First-principles data

Task: estimate the MACE-MPA-0+D3(BJ) (machine-learned potential) result for a Te atom occupying an As lattice site in InGa2P2As (#119) (1 in 5).
Answer: substitution energy 0.15 eV

Task: estimate the GGA-PBE result for a Bi atom occupying a Mg lattice site in MgGaAlO4 (#74) (1 in 4).
Answer: substitution energy 7.18 eV

Q: What does GGA-PBE give for an Al atom occupying a Ga lattice site (4-fold site) in InGaO3 (#1) (1 in 6)?
A: The substitution energy is -2.57 eV.

Q: What does GGA-PBE give for a Fe atom occupying an Al lattice site (site 5 of 5) in ordered W0.5Mo0.5Al5 (#149) (1 in 40) (remark: doubtful)?
A: The substitution energy is 0.62 eV.

Task: estimate the DFT-LDA result for As substituting for P in wurtzite BP (P63mc) (1 in 18) (remark: doubtful: it includes the strain energy of another functional's geometry).
Answer: substitution energy 0.96 eV

Q: What does PET-OMAD-S (machine-learned potential) give for an In atom occupying a Zn lattice site in VZn3 (#221) (1 in 24)?
A: The substitution energy is 0.40 eV.

Task: estimate the GGA-PBEsol result for S substituting for C (site 2 of 2) in W2C (P-31m) (1 in 9).
Answer: substitution energy 2.51 eV

Task: estimate the DFT-LDA result for an I atom occupying a Se lattice site in antifluorite Li2Se (#225) (1 in 16).
Answer: substitution energy 1.80 eV

Q: What does PBE+D3 give for an I atom occupying a Se lattice site in SnSSe (#164) (1 in 8) (remark: doubtful: it includes the strain energy of another functional's geometry)?
A: The substitution energy is -0.08 eV.

Task: estimate the DFT-LDA result for a S atom occupying a Se lattice site (site 1 of 3) in ordered SbTe0.5Se0.5 (#156) (1 in 12) (remark: doubtful: it includes the strain energy of another functional's geometry).
Answer: substitution energy -0.04 eV

Q: What does SevenNet-0+D3(BJ) (machine-learned potential) give for a H atom occupying an O lattice site (4-fold site) in ordered Na0.5Li0.5NbO3 (#146) (1 in 24)?
A: The substitution energy is 3.54 eV.

Task: estimate the PBE+D3(BJ) result for Ta substituting for Hf in HfSSe (P3m1) (1 in 9).
Answer: substitution energy 2.00 eV